AuHgSI in Pccm by r2SCAN+rVV10 => formation energy per atom -0.15 eV/atom
Al2MnTc in Fm-3m by r2SCAN => formation energy per atom -0.42 eV/atom